DFT results

aniline adsorbed on Si(100)-(2×1), with one NH2 and one H on each dimer, and every NH2 on the same side of the row, coverage 0.85 per nm², intact
functional: RPBE-D3//r2SCAN+rVV10
remark: not checked against measurements
ΔE_ads (negative means binding): -0.67 eV

N,N'-diisopropylacetamidine adsorbed on α-cristobalite SiO2(101) with 4.9 single silanols per nm², adsorbed without dissociation, 0.61/nm²
functional: RPBE-D3//r2SCAN+rVV10
remark: the same calculation in r2SCAN+rVV10 missed its lab check
ΔE_ads (negative means binding): -1.13 eV

AlMe3 adsorbed on bare monoclinic HfO2(001), adsorbed without dissociation, 0.95/nm²
functional: HSE06-D3//r2SCAN+rVV10
remark: not checked against measurements; counts from the monomer, though the vapour can be largely dimers; the surface is metastable, as it has a lower form; at best metastable, as a reacted form is lower in r2SCAN+rVV10
ΔE_ads (negative means binding): -2.51 eV

Pt(MeCp)Me3 adsorbed on Ge(100)-(2×1), with one H on each dimer atom, adsorbed without dissociation, 0.78/nm²
functional: ωB97M-V//r2SCAN+rVV10
remark: not checked against measurements
ΔE_ads (negative means binding): -0.67 eV

C2H6 adsorbed on amorphous Al2O3 with 7.2 OH per nm², coverage 0.90 per nm², intact
functional: r2SCAN+rVV10
remark: not checked against measurements; one small patch, and a learned potential made the glass; the surface is metastable, as it has a lower form
ΔE_ads (negative means binding): -0.33 eV

MgCp2 adsorbed on fluorinated monoclinic ZrO2(-111), with 18.0 F per nm², adsorbed without dissociation, 0.75/nm²
functional: r2SCAN+rVV10
remark: not checked against measurements; partly dissociated, with a bond stretched by over 18%; the surface is metastable, as it has a lower form; a bond of the surface opens
ΔE_ads (negative means binding): -0.99 eV

Al(CH₃)Cl₂/Mo(111) adsorption system
functional: optB88-vdW//rev-vdW-DF2
remark: the same calculation in rev-vdW-DF2 missed its lab check
binding energy to the surface (negative if bound): -3.43 eV
ΔE_form (ref. Al(s), CH₄(g), HCl(g), H₂(g)): -5.21 eV

BCl3 adsorbed on bare β-Ga2O3(010), coverage 0.73 per nm², intact
functional: r2SCAN+rVV10
remark: not checked against measurements; the surface is metastable, as it has a lower form; at best metastable, as a reacted form is lower in r2SCAN+rVV10
ΔE_ads (negative means binding): -2.47 eV

ClF₃/bixbyite-In₂O₃(111) (clean surface), adsorbed without dissociation, 0.56/nm²
functional: ωB97M-V//r2SCAN+rVV10
remark: not checked against measurements; partly dissociated, with a bond stretched by over 18%; at best metastable, as a reacted form is lower in r2SCAN+rVV10
ΔE_ads (negative means binding): -1.34 eV

Cl2 adsorbed on β-Si3N4(0001) with 6.0 NH2 and 6.0 NH per nm², coverage 0.67 per nm², intact
functional: RPBE-D3//r2SCAN+rVV10
remark: not checked against measurements
ΔE_ads (negative means binding): -0.72 eV

I(ads) on Si-precovered, Si-terminated C54-TiSi₂(111) (8.8 Si adatoms per nm²), periodic surface cell of 1.36 square nanometres
functional: optB88-vdW//rev-vdW-DF2
remark: the same calculation in rev-vdW-DF2 missed its lab check on clean surfaces
binding energy to the surface (negative if bound): -2.24 eV
change in E_ads with respect to the pristine surface (positive = less strongly bound): 0.20 eV

C₂H₆ adsorbed on the clean Cu(111) surface, adsorbed without dissociation, 1.14/nm²
functional: r2SCAN+rVV10
remark: this method missed its lab check
ΔE_ads (negative means binding): -0.27 eV

atomic H adsorbed on bare WC(0001), ending in W, 1.14/nm² coverage
functional: vdW-DF2
remark: the same calculation in r2SCAN+rVV10 missed its lab check
ΔE_ads (negative means binding): -3.25 eV
ΔE_ads relative to ½ H₂(g): -0.80 eV

MeNH2 adsorbed on TiN(111), with a full layer of NH in the places of the next N, adsorbed without dissociation, 1.08/nm²
functional: rev-vdW-DF2
remark: not checked against measurements; an idealized termination
ΔE_ads (negative means binding): -0.27 eV

atomic H adsorbed on GaN(0001), with three Cl for every four top Ga atoms, 0.95/nm² coverage
functional: RPBE-D3//r2SCAN+rVV10
remark: not checked against measurements; the slab has an unscreened polarization field; a bond of the surface opens
ΔE_ads (negative means binding): -0.98 eV
ΔE_ads relative to ½ H₂(g): 1.31 eV

O₂ on NH₂/OH/NH-terminated amorphous Si₂N₂O (1.7/3.4/3.4 groups per nm²), adsorbed without dissociation, 0.85/nm²
functional: HSE06-D3//r2SCAN+rVV10
remark: not checked against measurements; one small patch, and a learned potential made the glass; the surface is metastable, as it has a lower form; at best metastable, as a reacted form is lower in r2SCAN+rVV10
ΔE_ads (negative means binding): -0.12 eV

Ru(CO)₄ on O-precovered Ru(0001) (7.9 O/nm²), periodic surface cell of 1.02 square nanometres
functional: rev-vdW-DF2
remark: this method missed its lab check on clean surfaces
binding energy to the surface (negative if bound): -2.74 eV

HF on F-terminated wurtzite ZnO(101̄0), 11.9 F per nm², adsorbed without dissociation, 0.75/nm²
functional: RPA@PBEsol//r2SCAN+rVV10
remark: not checked against measurements; the surface is metastable, as it has a lower form; at best metastable, as a reacted form is lower in r2SCAN+rVV10
ΔE_ads (negative means binding): -0.37 eV

Al(CH₃)Cl₂ on Al-terminated γ-TiAl(110)
functional: r2SCAN+rVV10//rev-vdW-DF2
remark: the same calculation in rev-vdW-DF2 missed its lab check; the slab's lower magnetic state isn't used
binding energy to the surface (negative if bound): -1.86 eV
ΔE_form (ref. Al(s), CH₄(g), HCl(g), H₂(g)): -3.41 eV

HNMe2 adsorbed on bare NiAl(110), adsorbed without dissociation, 1.08/nm²
functional: rev-vdW-DF2
remark: the same calculation in r2SCAN+rVV10 missed its lab check
ΔE_ads (negative means binding): -1.11 eV

MeOH adsorbed on 4H-SiC(0001), with one H on each top Si atom, coverage 1.02 per nm², intact
functional: rev-vdW-DF2//r2SCAN+rVV10
remark: not checked against measurements
ΔE_ads (negative means binding): -0.16 eV

CH₃Br adsorbed on the Si-terminated TiSi(210) surface (b < c < a)
functional: optB88-vdW//rev-vdW-DF2
remark: the same calculation in rev-vdW-DF2 missed its lab check
binding energy to the surface (negative if bound): -0.84 eV
E_f [CH₄(g)/HBr(g)/H₂(g) reference]: -0.11 eV

SiH2I2 adsorbed on bare CoSi2(111), ending in a Si-Co-Si trilayer, coverage 0.91 per nm², intact
functional: vdW-DF2
remark: not checked against measurements; at best metastable, as a reacted form is lower in r2SCAN+rVV10
ΔE_ads (negative means binding): -0.44 eV

EtCOOH adsorbed on bare Cu2O(111), adsorbed without dissociation, 0.81/nm²
functional: HSE06-D3//r2SCAN+rVV10
ΔE_ads (negative means binding): -1.75 eV

H2O adsorbed on bare tetragonal SrTiO3(001), TiO2-ended, coverage 0.83 per nm², intact
functional: rev-vdW-DF2//r2SCAN+rVV10
remark: the real surface's reconstruction is left out
ΔE_ads (negative means binding): -0.86 eV

HI adsorbed on the Al/Ir-terminated IrAl(110) surface
functional: RPBE//rev-vdW-DF2
remark: the same calculation in rev-vdW-DF2 missed its lab check
binding energy to the surface (negative if bound): -0.10 eV

2,4-pentanedione (enol form) adsorbed on the bare (101̄0) surface of AlN, adsorbed without dissociation, 1.08/nm²
functional: r2SCAN+rVV10
remark: not checked against measurements; at best metastable, as a reacted form is lower in r2SCAN+rVV10
ΔE_ads (negative means binding): -3.30 eV

Hf(NEtMe)4 adsorbed on Si0.5Ge0.5(100)-(2×1), with one Cl on each dimer atom, adsorbed without dissociation, 0.41/nm²
functional: HSE06-D3//r2SCAN+rVV10
remark: not checked against measurements; the gap nearly closes, so it's sensitive to the cell and method; one random arrangement of the alloy
ΔE_ads (negative means binding): -0.72 eV

H₂ on the fluorinated rutile TiO₂(110) surface carrying 5.2 terminal and 5.2 bridging F atoms per nm², adsorbed without dissociation, 0.87/nm²
functional: ωB97M-V//r2SCAN+rVV10
remark: not checked against measurements; depends on the slab's thickness; the surface is metastable, as it has a lower form
ΔE_ads (negative means binding): -0.07 eV

CH₃CHCH₂/Ir(111) adsorption system
functional: optB88-vdW//rev-vdW-DF2
remark: the same calculation in rev-vdW-DF2 missed its lab check
binding energy to the surface (negative if bound): -1.34 eV
ΔE_form (ref. CH₄(g) and H₂(g)): 1.46 eV

W(CO)₆ adsorbed on the clean MgO(100) surface, adsorbed without dissociation, 0.71/nm²
functional: ωB97M-V//r2SCAN+rVV10
remark: not checked against measurements
ΔE_ads (negative means binding): -0.50 eV

BuSH adsorbed on bare W(110), coverage 0.88 per nm², intact
functional: r2SCAN+rVV10
remark: this method missed its lab check; at best metastable, as a reacted form is lower in r2SCAN+rVV10
ΔE_ads (negative means binding): -2.16 eV